{"formula": "PbSi4C5", "sg": "I-4", "xc": "GFN1-xTB (tight binding)", "conduction-band effective mass [mₑ]": 0.41}
{"formula": "Mg5S4Se", "sg": "I-4m2", "xc": "r²SCAN", "conduction-band effective mass [mₑ]": 0.27}
{"formula": "Cd2InAl3O8", "sg": "Cm", "case": "+3% (001) biaxial strain", "xc": "PBEsol", "conduction-band effective mass [mₑ]": 0.25}
{"formula": "AlBN2", "sg": "R3m", "case": "+2% biaxial strain in the (0001) plane", "xc": "PBEsol", "conduction-band effective mass [mₑ]": 0.42}
{"formula": "Rb2PtC2", "sg": "P-3m1", "case": "in the unit cell of Cs2PtC2", "xc": "PBE", "conduction-band effective mass [mₑ]": 0.28}
{"formula": "rhombohedral LaGaO3", "sg": "R-3c", "case": "-0.75% uniaxial strain along [0001]", "xc": "PBE", "conduction-band effective mass [mₑ]": 0.48}
{"formula": "In2GaAl3N6", "sg": "Cm", "case": "under uniaxial strain of -1.2% in the [100] direction", "xc": "PBEsol", "conduction-band effective mass [mₑ]": 0.19}
{"formula": "ordered Hf0.25Zr0.75O2", "sg": "P2", "xc": "PBEsol", "conduction-band effective mass [mₑ]": 1.46}
{"formula": "2H-copper scandium oxide", "sg": "P63/mmc", "case": "-3% (0001) biaxial strain", "xc": "PBEsol", "conduction-band effective mass [mₑ]": 1.08}
{"formula": "ordered InSe0.75S0.25", "sg": "P3m1", "xc": "PBEsol+D3(BJ)", "conduction-band effective mass [mₑ]": 0.07}
{"formula": "ordered Ge0.5Si2.5N4", "sg": "Pm", "case": "+2.4% biaxial (010) strain at constant perpendicular cell length", "xc": "GFN1-xTB (tight binding)", "conduction-band effective mass [mₑ]": 0.90}
{"formula": "Pb3ZrHf2O9", "sg": "P4mm", "xc": "PBEsol", "conduction-band effective mass [mₑ]": 0.32}